First-principles data

crystal, symmetry, system, functional, remark, ΔEf [eV per atom], experiment
C2 S1 Se1 Ti4, P-6m2, -, PET-OMat-S (machine-learned potential), -, -1.18, -
B1 Cu1 Hg2 S4, I-4, -, DFT (PBEsol), -, -0.29, -
Ge8 Si5 Sn3, R3m, -, MACE-MPA-0 (machine-learned potential), -, 0.08, -
As2 Fe1 Zr6, P-62m, -, HSE06 hybrid DFT, -, -0.63, -
Co1 Cu5 Pt3, Fmm2, -, r2SCAN meta-GGA, -, -0.10, -
Mg5 Mn1 S6, C2/m, -, DFT-LDA, doubtful: it includes the strain energy of another functional's geometry, -1.35, -
Cr3WMo2C6, P3m1, -, HSE06 hybrid DFT, -, 0.22, -
Mg1 Na2 Se4 Sn1, I-4, -, PET-OMAD-S (machine-learned potential), -, -0.86, -
Ba1 Cs2 I4, C2/m, -, DFT-LDA, doubtful: it includes the strain energy of another functional's geometry, -1.92, -
Mn1 Ta4, I4/m, -, PET-OMat-S (machine-learned potential), -, -0.07, -
As1 Cd1 Sb1 Sn1, I212121, -, DFT (PBEsol), -, -0.02, -
AgP2VS6, -, sheet, DFT (PBEsol), not the ground state, -0.41, -
Cs2TaCl6, P-3m1, -, MS1, -, -1.70, "Cs2TaCl6 (Fm-3m): formation enthalpy -1711 kJ/mol (single crystal, 298 K)"
Ag1 Au1 Cl6 Cs2, I4/mmm, -, DFT (PBEsol), -, -1.15, -
Mg1 Pt4 Sc5, P4/mmm, -, DFT (PBEsol), -, -0.99, -
O8 Sr2 Zr3, C2/m, -, HSE06 hybrid DFT, -, -3.42, -